| formula | symmetry | theory | remark | result |
|---|---|---|---|---|
| trigonal Sc4V2O9 | P-3c1 | r2SCAN+U | - | maximum on-site magnetic moment 1.52 μB; μ_0M_s 0.00 T; min(E_non-FM) − E_FM -7 meV per magnetic atom |
| hexagonal Sc2BiP | P6_3/mmc | r2SCAN+rVV10 | - | V/N 22 Å³ per atom |
| tetragonal Nd2Rh2Pd4B | P4/mmm | r2SCAN | 4f levels left out | calculated energy gap 0.0 eV |
| monoclinic Sr2MgGe2N2(11-1) | P2_1/m | r2SCAN | - | surface energy 0.6 J m-2 |